{"compound": "zinc-blende indium(III) phosphide", "system": "Cd at the In position adjacent to a P-on-In antisite, in its lowest form at each charge", "method": "HSE", "lowest principal value of the elastic dipole (positive if it expands the crystal) (charge +1, Fermi level at the valence band top) [eV]": -7.2, "middle principal value of the elastic dipole (positive if it expands the crystal) (charge +1, Fermi level at the valence band top) [eV]": -6.8, "highest principal value of the elastic dipole (positive if it expands the crystal) (charge +1, Fermi level at the valence band top) [eV]": -6.2}
{"compound": "A-lanthanum(III) oxide", "system": "F at the O position adjacent to an O monovacancy, in its lowest form at each charge", "method": "r²SCAN", "remark": "the spin is unsure; the supercell may bias an open shell's anisotropy; not checked against measurements", "lowest principal value of the elastic dipole (positive if it expands the crystal) (charge -3, Fermi level at the valence band top) [eV]": 2.6, "middle principal value of the elastic dipole (positive if it expands the crystal) (charge -3, Fermi level at the valence band top) [eV]": 16.3, "highest principal value of the elastic dipole (positive if it expands the crystal) (charge -3, Fermi level at the valence band top) [eV]": 18.6}
{"compound": "orthorhombic hafnium dioxide", "space_group": "Pca21, No. 29", "system": "La at the Hf position adjacent to Mg at the Hf position, in its lowest form at each charge", "method": "r²SCAN", "remark": "not checked against measurements", "lowest principal value of the elastic dipole (positive if it expands the crystal) (charge -1, Fermi level at the valence band top) [eV]": 9.5, "middle principal value of the elastic dipole (positive if it expands the crystal) (charge -1, Fermi level at the valence band top) [eV]": 17.9, "highest principal value of the elastic dipole (positive if it expands the crystal) (charge -1, Fermi level at the valence band top) [eV]": 21.9}
{"compound": "4H-carborundum", "system": "Si-on-C antisite adjacent to an interstitial N atom, in its lowest form at each charge", "method": "DD-r2SCAN", "remark": "not checked against measurements", "lowest principal value of the elastic dipole (positive if it expands the crystal) (charge +1, Fermi level at the valence band top) [eV]": 6.4, "middle principal value of the elastic dipole (positive if it expands the crystal) (charge +1, Fermi level at the valence band top) [eV]": 29.3, "highest principal value of the elastic dipole (positive if it expands the crystal) (charge +1, Fermi level at the valence band top) [eV]": 44.4}
{"compound": "diamond-cubic Ge", "space_group": "Fd-3m", "system": "Ga on Ge's site next to N on Ge's site, in its lowest form at each charge", "method": "r²SCAN", "lowest principal value of the elastic dipole (positive if it expands the crystal) (charge -2, Fermi level at the valence band top) [eV]": -13.9, "middle principal value of the elastic dipole (positive if it expands the crystal) (charge -2, Fermi level at the valence band top) [eV]": -13.6, "highest principal value of the elastic dipole (positive if it expands the crystal) (charge -2, Fermi level at the valence band top) [eV]": 4.8}
{"compound": "zinc-blende ZnS", "space_group": "F-43m, No. 216", "system": "Ag at the Zn position adjacent to a Zn monovacancy, in its lowest form at each charge", "method": "r²SCAN", "remark": "the pair may not be bound; not checked against measurements", "lowest principal value of the elastic dipole (positive if it expands the crystal) (charge -3, Fermi level at the valence band top) [eV]": -0.6, "middle principal value of the elastic dipole (positive if it expands the crystal) (charge -3, Fermi level at the valence band top) [eV]": -0.4, "highest principal value of the elastic dipole (positive if it expands the crystal) (charge -3, Fermi level at the valence band top) [eV]": 0.3}
{"compound": "hafnon (hafnium orthosilicate)", "system": "N at the O position adjacent to an O monovacancy, in its lowest form at each charge", "method": "HSE", "remark": "the supercell may bias an open shell's anisotropy; not checked against measurements", "lowest principal value of the elastic dipole (positive if it expands the crystal) (charge +2, Fermi level at the valence band top) [eV]": -4.2, "middle principal value of the elastic dipole (positive if it expands the crystal) (charge +2, Fermi level at the valence band top) [eV]": 4.7, "highest principal value of the elastic dipole (positive if it expands the crystal) (charge +2, Fermi level at the valence band top) [eV]": 18.9}
{"compound": "α-quartz GeO2", "space_group": "P3121", "system": "N on O's site next to P on Ge's site, in its lowest form at each charge", "method": "DD-r2SCAN", "remark": "the pair may not be bound; the supercell may bias an open shell's anisotropy; not checked against measurements", "lowest principal value of the elastic dipole (positive if it expands the crystal) (charge +1, Fermi level at the valence band top) [eV]": -3.0, "middle principal value of the elastic dipole (positive if it expands the crystal) (charge +1, Fermi level at the valence band top) [eV]": -2.9, "highest principal value of the elastic dipole (positive if it expands the crystal) (charge +1, Fermi level at the valence band top) [eV]": -0.6}